[harmonic transition-state theory on r2SCAN+rVV10//rev-vdW-DF2] the reaction CH2NH* → CH2* + NH* on Si-terminated MnP-type RhSi(011) (axes b < a < c) (remark: the same calculation in rev-vdW-DF2 missed its lab check on barriers): log10 of the forward rate constant in s⁻¹ (200 °C) = -2.6, log10 of the forward rate constant in s⁻¹ (300 °C) = 0.3, log10 of the forward rate constant in s⁻¹ (400 °C) = 2.4, log10 of the backward rate constant in s⁻¹ (300 °C, per site at unit coverages) = 4.9, log10 of the reaction probability per collision from the gas (300 °C) = -3.4
[HSE06-D3(BJ)//r2SCAN+rVV10] OH-terminated amorphous HfO2 (6.7 OH nm⁻²), Mo(C6H6)2 adsorbed, surface cell area 1.19 nm² (remark: not checked against measurements; a structure isn't fully relaxed; one patch of a glass that a learned potential made): molecular adsorption energy (negative if bound) = -1.38 eV